DFT results

compound & symmetry & case & method & remark & work function [eV] \\
\hline
Ca$_3$InO & P6$_3$/mmc & (11$\bar{2}$0) slab, slab thickness = 13.7 Å & HISS & - & 3.43 \\
Rh$_3$Pt & I4/mmm & (100) slab, slab thickness = 5.7 Å & BEEF-vdW & - & 5.32 \\
Ni$_3$Cu$_7$ & C2/m & (010) slab, slab thickness = 7.1 Å & r2SCAN & - & 4.73 \\
Fe$_2$Sb$_3$ & R$\bar{3}$c & (10$\bar{1}$1) slab, slab thickness = 7.8 Å & r2SCAN & doubtful & 4.54 \\